titanium tin oxide (Ti₂SnO₆) in C222, orthorhombic / rigid-ion Morse (force field) (remark: doubtful: the cell and its end members may not have kept one structure) / energy of mixing from TiO2 and SnO2 in the P6222 structure -1.547 meV/atom